Simulation summary

* strontium-doped HfO2 in the polar Pca2_1 phase, Sr on 3.12% of cation sites with compensating V_O on 1.56% of O sites, (111)-oriented film at +2% biaxial strain, single Hf31SrO63 special quasirandom structure: r2SCAN+rVV10 volume per cation 34.13 Å³, ⟨δ_polar⟩ of the anions from fluorite sites 0.261 Å, mean in-plane stress (tensile positive) 6.6 GPa
* antipolar orthorhombic (Pbca) ZrO2 with Sn on 37.5% of the cation sites, stress-free, one quasi-random Zr20Sn12O64 cell: r2SCAN+rVV10 volume per cation 33.28 Å³
* polar orthorhombic (Pca2_1) HfO2, Y on 12.5% of cation sites, Ce on 6.25% of cation sites, compensating O vacancies on 3.12% of O sites, zero external stress, single Hf26Y4Ce2O62 SQS cell, concerted ferroelectric switching by O migration across the cation layers via Pbcm: r2SCAN+rVV10 (remark: the polar phase is strongly distorted) transition-state volume per cation 34.09 Å³, calculated electronic band gap (at the transition state) 2.0 eV
* P21/c phase of HfO2, on a (111) polar-phase template at -2% epitaxial strain, each phase in its own minimum-energy orientation: r2SCAN+rVV10 (remark: the monoclinic phase is strongly distorted) volume per cation 34.14 Å³, mean in-plane stress (tensile positive) -3.8 GPa
* wurtzite GaN with Be on 18.8% of the cation sites and compensating vacancies on 6.25% of the N sites, stress-free, one quasi-random Ga39Be9N45 cell: r2SCAN+rVV10 volume per cation 21.76 Å³, c/a axial ratio 1.624, mean internal coordinate u 0.3783
* layered hexagonal GaN doped with 8.33 cat% Sc, held flat, in-plane cell vectors of the wurtzite phase's (0001) plane scaled by +2% biaxial strain, one special quasi-random Ga44Sc4N48 cell: r2SCAN+rVV10 volume per cation 22.30 Å³, c/a axial ratio 1.474, mean in-plane stress (tensile positive) -9.2 GPa
* polar orthorhombic (Pca2_1) Hf0.5Zr0.5O2, Gd on 12.5% of cation sites, Si on 6.25% of cation sites, compensating O vacancies on 3.12% of O sites, zero external stress, single Hf13Zr13Gd4Si2O62 SQS cell, concerted ferroelectric switching by O migration across the cation layers via Pbcm: r2SCAN+rVV10 (remark: a more distorted form of the stress-free polar phase is lower; 4f levels left out) transition-state volume per cation 33.80 Å³, calculated electronic band gap (at the transition state) 4.0 eV
* wurtzite GaN alloyed with Be at 8.33% of the metal sites and O at 8.33% of the non-metal sites, zero pressure, single Ga44Be4N44O4 SQS realization, uniform (no nucleation or domain walls) switching through the layered hexagonal structure: r2SCAN+rVV10 transition-state volume per cation 21.79 Å³, c/a ratio at the transition state 1.459, calculated electronic band gap (at the transition state) 2.0 eV
* wurtzite GaN with Ca on 8.33% of the cation sites and Ge on 8.33% of the cation sites, stress-free, one quasi-random Ga40Ca4Ge4N48 cell: r2SCAN+rVV10 volume per cation 23.47 Å³, c/a axial ratio 1.626, mean internal coordinate u 0.3774
* tetragonal (P42/nmc) Hf0.5Zr0.5O2:Ga with Ga at a cation-site fraction of 6.25% and compensating V_O at an O-site fraction of 1.56%, polar-phase (111) in-plane lattice, ε∥ = +2%, this phase in its lowest-energy epitaxial orientation, single quasirandom Hf15Zr15Ga2O63 supercell: r2SCAN+rVV10 (remark: the tetragonal cell is distorted, and is tetragonal only on average) volume per cation 33.70 Å³, mean in-plane stress (tensile positive) 2.3 GPa
* Mg/Si co-doped rocksalt GaN with 16.7% Mg and 16.7% Si on the cation sites, unstressed, disorder represented by a single Ga32Mg8Si8N48 quasirandom cell: r2SCAN+rVV10 volume per cation 18.26 Å³
* wurtzite ZnO with Mg on 50% of the cation sites, with the dopants filling whole columns along c, stress-free, Zn24Mg24O48 cell, lowest unconstrained path found for polarization reversal in 48 formula units: r2SCAN+rVV10 transition-state volume per cation 22.71 Å³, c/a ratio at the transition state 1.361, calculated electronic band gap (at the transition state) 2.5 eV
* indium-doped wurtzite AlN (33.3% of cation sites), (0001)-oriented film at 0% biaxial strain, single Al32In16N48 special quasirandom structure: r2SCAN+rVV10 volume per cation 23.78 Å³, c/a axial ratio 1.612, mean internal coordinate u 0.3798, mean in-plane stress (tensile positive) 0.0 GPa
* calcium-doped HfO2 in the polar Pca2_1 phase, Ca on 3.12% of cation sites with compensating V_O on 1.56% of O sites, (001)-oriented film at -2% biaxial strain, single Hf31CaO63 special quasirandom structure: r2SCAN+rVV10 volume per cation 32.39 Å³, ⟨δ_polar⟩ of the anions from fluorite sites 0.290 Å, mean in-plane stress (tensile positive) -10.1 GPa
* P21/c Hf0.5Zr0.5O2 with 6.25% of the cations replaced by Si, polar-phase (001) in-plane lattice, ε∥ = -1%, this phase in its lowest-energy epitaxial orientation, single quasirandom Hf15Zr15Si2O64 supercell: r2SCAN+rVV10 (remark: the monoclinic phase is strongly distorted) volume per cation 34.48 Å³, mean in-plane stress (tensile positive) -0.5 GPa
* indium-doped wurtzite Al0.67Sc0.33N (4.17% of cation sites), unstressed, disorder represented by a single Al30Sc16In2N48 quasirandom cell: r2SCAN+rVV10 volume per cation 23.40 Å³, c/a axial ratio 1.534, mean internal coordinate u 0.3943
* Sc,F-codoped polar orthorhombic ZrO2 (Pca2₁) with Sc on 12.5% of cation sites and F on 6.25% of anion sites, σ = 0, Zr28Sc4O60F4 SQS (one configuration), lowest path found for P reversal of 32 f.u., no constraint on the path: r2SCAN+rVV10 transition-state volume per cation 33.58 Å³, calculated electronic band gap (at the transition state) 4.4 eV
* rock salt-type Al0.83Sc0.17N:Gd (16.7% of cations), unstressed, disorder represented by a single Al32Sc8Gd8N48 quasirandom cell: r2SCAN+rVV10 volume per cation 20.38 Å³
* antipolar Pbca-Hf0.5Zr0.5O2 with 3.12% of the host cations replaced by magnesium and 1.56% of the oxygen sites left vacant to compensate, polar-phase (111) in-plane lattice, ε∥ = -1%, this phase in its lowest-energy epitaxial orientation, single quasirandom Zr16Hf15MgO63 supercell: r2SCAN+rVV10 volume per cation 33.04 Å³, mean in-plane stress (tensile positive) -2.5 GPa
* lanthanum-doped wurtzite AlN (16.7% of cation sites), (0001)-oriented film at +2% biaxial strain, single Al40La8N48 special quasirandom structure: r2SCAN+rVV10 volume per cation 24.30 Å³, c/a axial ratio 1.547, mean internal coordinate u 0.3882, mean in-plane stress (tensile positive) 6.5 GPa
* calcium-doped ZrO2 in the polar Pca2_1 phase, Ca on 3.12% of cation sites with compensating V_O on 1.56% of O sites, -3% biaxially strained (001) film, disorder represented by a single Zr31CaO63 SQS, concerted polarization flip, polar and spacer layers exchanging roles: r2SCAN+rVV10 transition-state volume per cation 32.72 Å³, calculated electronic band gap (at the transition state) 4.1 eV
* tetragonal P42/nmc HfO2 with Sn substituting 25% of the cations, unstressed, disorder represented by a single Hf24Sn8O64 quasirandom cell: r2SCAN+rVV10 (remark: the tetragonal cell is distorted, and is tetragonal only on average) volume per cation 33.80 Å³
* anion-doped polar o-ZrO2 with 3.12% of the anion sites occupied by N and 1.56% of the O sites vacant as charge compensation, (001) film, biaxial misfit strain -2%, Zr32O61N2 computational cell: r2SCAN+rVV10 volume per cation 33.12 Å³, ⟨δ_polar⟩ of the anions from fluorite sites 0.288 Å, mean in-plane stress (tensile positive) -9.7 GPa
* tetragonal (P42/nmc) ZrO2, clamped to the polar phase's (111) plane at +2% biaxial strain, in its own lowest orientation: r2SCAN+rVV10 volume per cation 34.27 Å³, mean in-plane stress (tensile positive) 4.4 GPa
* Ti-doped polar orthorhombic ZrO2 (Pca2₁) with Ti on 6.25% of cation sites, polar-phase (001) in-plane lattice, ε∥ = -1%, this phase in its lowest-energy epitaxial orientation, single quasirandom Zr30Ti2O64 supercell: r2SCAN+rVV10 volume per cation 33.14 Å³, mean in-plane stress (tensile positive) -4.5 GPa
* scandium-doped wurtzite AlN (25% of cation sites), (0001) film with εxx = εyy = 0% in the film plane, one Al36Sc12N48 SQS supercell, all dipoles reversed together via the layered hexagonal structure: r2SCAN+rVV10 transition-state volume per cation 20.04 Å³, c/a ratio at the transition state 1.386, calculated electronic band gap (at the transition state) 2.0 eV
* Ge-doped polar orthorhombic Hf0.5Zr0.5O2 (Pca2₁) with Ge on 6.25% of cation sites, (001)-oriented film at +2% biaxial strain, single Hf15Zr15Ge2O64 special quasirandom structure, lowest unconstrained polarization-switching path found for 32 formula units: r2SCAN+rVV10 transition-state volume per cation 34.47 Å³, calculated electronic band gap (at the transition state) 4.5 eV
* gadolinium-doped ZrO2 in the polar Pca2_1 phase, Gd on 6.25% of cation sites with compensating V_O on 1.56% of O sites, (111)-oriented film at -2% biaxial strain, single Zr30Gd2O63 special quasirandom structure, lowest unconstrained polarization-switching path found for 32 formula units: r2SCAN+rVV10 (remark: the polar phase is strongly distorted; 4f levels left out) transition-state volume per cation 33.77 Å³, calculated electronic band gap (at the transition state) 4.2 eV
* vacancy-compensated Sr-doped Pca2₁ ZrO2 (Sr on 6.25% of cation sites, vacancies on 3.12% of O sites) with the dopants filling adjacent cation planes normal to b in turn, unstrained Zr30Sr2O62 supercell: r2SCAN+rVV10 volume per cation 34.40 Å³, ⟨δ_polar⟩ of the anions from fluorite sites 0.274 Å
* O-deficient, Lu-doped monoclinic ZrO2 (P21/c), 6.25% of cation sites holding Lu and 1.56% of O sites empty for charge neutrality, polar-phase (111) in-plane lattice, ε∥ = +2%, this phase in its lowest-energy epitaxial orientation, single quasirandom Zr30Lu2O63 supercell: r2SCAN+rVV10 volume per cation 34.17 Å³, mean in-plane stress (tensile positive) -1.9 GPa
* wurtzite GaN with Sc on 8.33% of the cation sites, stress-free, one quasi-random Ga44Sc4N48 cell, uniform polarization reversal through the layered hexagonal structure: r2SCAN+rVV10 transition-state volume per cation 22.47 Å³, c/a ratio at the transition state 1.394, calculated electronic band gap (at the transition state) 2.0 eV
* tetragonal (P42/nmc) Hf0.5Zr0.5O2:Zn with Zn at a cation-site fraction of 3.12% and compensating V_O at an O-site fraction of 1.56%, polar-phase (001) in-plane lattice, ε∥ = -2%, this phase in its lowest-energy epitaxial orientation, single quasirandom Zr16Hf15ZnO63 supercell: r2SCAN+rVV10 volume per cation 33.01 Å³, mean in-plane stress (tensile positive) -3.5 GPa